First-principles data

formula, symmetry, theory, remark, mean electron mass [electron masses]
CsGaSe2, C2/c, optB88-vdW, -, 0.27
rhombohedral PtPdTiTe3Se3, R3, r2SCAN+rVV10, doubtful: the gap is so narrow that the bands may be inverted, 0.88
monoclinic MgCaSrTe3, C2/c, r2SCAN, doubtful, 0.37
rhombohedral Rh3CuLi2S6, R-3, r2SCAN, -, 0.37
rhombohedral InBi3Se3Te3, R3m, r2SCAN+rVV10, -, 0.21
Mg3GeC2N6, C2/m, PBEsol, -, 0.67
Ca2ZnO3, Immm, BEEF-vdW, -, 0.41
Cs2SrPb2Se4, C2/m, LDA, -, 0.30
ZnSnO3, Amm2, r2SCAN, -, 0.26
tetragonal ZnCdMg2S4, P-4m2, LDA, -, 0.19
monoclinic Sb3AsO2S4, Cm, r2SCAN+D3(BJ), -, 0.33
tetragonal NbFr2SeICl4, I4mm, r2SCAN, -, 2.69
tetragonal Hf2SrRa2O7, I4/mmm, rev-vdW-DF2, -, 0.64
orthorhombic Na2POF5, Imm2, HSE06, -, 0.61
Cs5HBrF3, Cm, PBEsol, -, 0.86
rhombohedral ZnMgLi2N2, R3m, r2SCAN, -, 0.22
monoclinic BiSb3S4TeSe, Cm, optPBE-vdW, -, 0.31
tetragonal Cd2MgS2Se, I-4m2, r2SCAN+D3(BJ), -, 0.18
trigonal SiGeBi2Se6, P31m, r2SCAN+rVV10, doubtful, 0.17
orthorhombic Bi3Al5Se3, Pmm2, HLE16, -, 0.09
tetragonal AlHg2AgS4, I-42m, PBEsol, -, 0.09
rhombohedral HfSc2MgO6, R3, BLYP, -, 2.97
Be2SrAs2, P-3m1, r2SCAN, -, 0.38
trigonal Al6PAs4Sb, P3m1, LDA+SOC, doubtful: the gap is so narrow that the bands may be inverted, 0.18
tetragonal Sr5Sb2OTe, P4/mmm, r2SCAN+rVV10, -, 0.25
rhombohedral GaIn3Se2S2, R3m, r2SCAN+D3(BJ), -, 0.15
tetragonal TcNaRb2O4, I-4, PBEsol, -, 1.48
tetragonal MoKCs2BrF5, I4mm, r2SCAN, doubtful, 4.54
rhombohedral HfSnO3, R3m, v2-sregTM, -, 0.39
rhombohedral AlGaIn3N5, R3m, r2SCAN+D4, -, 0.08
Cd4ZnSTe4, Cm, PBEsol, -, 0.06
tetragonal Rb4OCl2, I4/mmm, LDA, doubtful: the gap is so narrow that the bands may be inverted, 0.36